Calculations on the (110) tetragonal CuAgYLa surface [P4mm, #99] (10.0 Å film) with HISS yield a work function of 3.00 eV.
With r²SCAN, we obtain for the (110) tetragonal SnAg4Au4 surface [I4/mmm, #139] (6.3 Å film) a work function of 4.44 eV.
With DFT-LDA, we obtain for a freestanding sheet of orthorhombic Sn2S3Te [Pmc2_1, #26] (1 layer) (remark: doubtful) a work function of 5.87 eV.
Calculations on the (100) monoclinic Ni3CaSb2 surface [C2/m, #12] (21.3 Å film) with GGA-PBEsol yield a work function of 4.07 eV.
Calculations on the (101) tetragonal RhMo2V3 surface [P4/mmm, #123] (11.5 Å film) with DFT-LDA yield a work function of 3.48 eV.
Calculations on a film with its surfaces parallel to the (10-10) planes of PdRhAs (about 11 Å thick (on the ordered crystal's own axes)) with GGA-PBEsol yield a work function of 4.78 eV.
With r²SCAN+rVV10, we obtain for the (010) monoclinic Sc7Y3 surface [C2/m, #12] (7.0 Å film) a work function of 3.01 eV.
With rev-vdW-DF2, we obtain for the (10-10) surface of CrRu3 [P63/mmc] (11.5 Å film) a work function of 5.03 eV.
With HSE, we obtain for the (010) monoclinic Ca8Sr4Ba surface [C2/m, #12] (8.5 Å film) a work function of 2.62 eV.
With r²SCAN, we obtain for a (11-20) film of IrCo2Ni (about 8 Å thick, with Rh for the outermost Co) (remark: doubtful: this method may have relaxed the cell to another structure than the given one) a work function of 4.52 eV.
With r²SCAN, we obtain for a film with its surfaces parallel to the (010) planes of Au2La3As4 (about 8 Å thick (on the ordered crystal's own axes), with P for the outermost As) a work function of 3.78 eV.
Calculations on the (100) orthorhombic PbSr2Ge2 surface [Cmmm, #65] (4.0 Å film) with r²SCAN yield a work function of 3.47 eV.
With optB88-vdW, we obtain for the (100) surface of Mg2Au3Ag3 [Immm] (9.6 Å film) (remark: doubtful) a work function of 4.56 eV.
Calculations on the (10-10) facet of hexagonal CrGe (chromium monogermanide) [P6/mmm, #191] (10.0 Å film) with HSE yield a work function of 4.37 eV.
Calculations on the (11-20) hexagonal Ti4SiC2Sb surface [P-6m2, #187] (6.2 Å film) with r²SCAN+SOC yield a work function of 3.53 eV.
Calculations on the (100) tetragonal BiMg8 surface [I4/mmm, #139] (14.6 Å film) with r²SCAN yield a work function of 3.48 eV.
Calculations on the (010) orthorhombic Al6Ni5Pt surface [Cmmm, #65] (6.2 Å film) with r²SCAN+rVV10 yield a work function of 4.84 eV.
With DFT-LDA, we obtain for the (10-10) surface of Y2Ir3Ga [P63/mmc] (14.2 Å film) a work function of 3.11 eV.
With r²SCAN+rVV10, we obtain for the (110) tetragonal RhNb8 surface [I4/mmm, #139] (20.5 Å film) a work function of 4.67 eV.
Calculations on a film with its surfaces parallel to the (11-20) planes of Al5NiCo2Ru2 (about 8 Å thick (on the ordered crystal's own axes)) with HSE yield a work function of 4.74 eV.
With GGA-PBEsol, we obtain for the (110) tetragonal ZnZr2Y surface [P4mm, #99] (4.6 Å film) a work function of 3.63 eV.
With HSE, we obtain for the (010) surface of FeCo5Al6 [Cmmm] (6.0 Å film) (remark: doubtful) a work function of 4.67 eV.
With vdW-DF2, we obtain for the (101) tetragonal Au2Ti surface [I4/mmm, #139] (12.7 Å film) a work function of 4.75 eV.
Calculations on a film with its surfaces parallel to the (101) planes of Al4Cr (about 12 Å thick ({215} on the underlying tetragonal axes)) with r²SCAN (remark: doubtful) yield a work function of 4.22 eV.